When SnNi8 [I4/mmm, #139] is calculated with r2SCAN, the EFG tensor eigenvalue V_zz for Sn is 0.70 ×10²¹ V/m² and the electric field gradient asymmetry η at the tin nucleus is 0.00.

When Pt2SrSbAs [P4/nmm, #129] is calculated with r2SCAN, the EFG tensor eigenvalue V_zz for Sr is -1.01 ×10²¹ V/m², the electric field gradient asymmetry η at the strontium nucleus is 0.00, the Sr quadrupolar coupling magnitude is 7.45 MHz, the position of the highest-frequency peak in the strontium NQR spectrum is 1.24 MHz, the EFG tensor eigenvalue V_zz for Sb is 2.55 ×10²¹ V/m² and the electric field gradient asymmetry η at the antimony nucleus is 0.00.

We ran r2SCAN on ZrAl2Ba3O8 [P-3m1, #164] and found that its EFG tensor eigenvalue V_zz for Al is -3.07 ×10²¹ V/m², its electric field gradient asymmetry η at the aluminum nucleus is 0.00, its Al quadrupolar coupling magnitude is 10.9 MHz, its position of the highest-frequency peak in the aluminum NQR spectrum is 3.26 MHz, its EFG tensor eigenvalue V_zz for Zr is -2.12 ×10²¹ V/m² and its electric field gradient asymmetry η at the zirconium nucleus is 0.00.

We ran r2SCAN+rVV10 on InYTl2Br6 [R3, #146] and found that its EFG tensor eigenvalue V_zz for Y is 0.82 ×10²¹ V/m², its electric field gradient asymmetry η at the yttrium nucleus is 0.00, its EFG tensor eigenvalue V_zz for In is 3.56 ×10²¹ V/m², its electric field gradient asymmetry η at the indium nucleus is 0.00, its In quadrupolar coupling magnitude is 66.4 MHz and its position of the highest-frequency peak in the indium NQR spectrum is 11.1 MHz.

When ZnMnBaP [P4/nmm, #129] is calculated with r2SCAN+rVV10, the EFG tensor eigenvalue V_zz for P is -0.65 ×10²¹ V/m² and the electric field gradient asymmetry η at the phosphorus nucleus is 0.00.

We ran r2SCAN+rVV10 on Sr3PoSe2 [P-3m1] and found that its EFG tensor eigenvalue V_zz for Po is 14.3 ×10²¹ V/m², its electric field gradient asymmetry η at the polonium nucleus is 0.00, its EFG tensor eigenvalue V_zz for Se is -1.74 ×10²¹ V/m² and its electric field gradient asymmetry η at the selenium nucleus is 0.00.

We ran r2SCAN on Hf4BaN6 [Cmcm, #63] and found that its EFG tensor eigenvalue V_zz for Ba is -14.5 ×10²¹ V/m², its electric field gradient asymmetry η at the barium nucleus is 0.40, its Ba quadrupolar coupling magnitude is 83.0 MHz and its position of the highest-frequency peak in the barium NQR spectrum is 42.6 MHz.

When orthorhombic lanthanum gallate is calculated with r2SCAN, the EFG tensor eigenvalue V_zz for La is -10.7 ×10²¹ V/m², the electric field gradient asymmetry η at the lanthanum nucleus is 0.11, the La quadrupolar coupling magnitude is 53.1 MHz, the position of the highest-frequency peak in the lanthanum NQR spectrum is 11.4 MHz, the EFG tensor eigenvalue V_zz for Ga is -0.46 ×10²¹ V/m² and the electric field gradient asymmetry η at the gallium nucleus is 0.24.